* SrCaAuO2Cl (space group P2/m): HSE06 mixing enthalpy with respect to R-3m Ca2AuO2Cl and R-3m Sr2AuO2Cl 7.923 meV/atom
* ordered Sr1.5Ca0.5AuO2Cl (space group Pm, No. 6): PBEsol mixing enthalpy with respect to R-3m Ca2AuO2Cl and R-3m Sr2AuO2Cl 6.684 meV/atom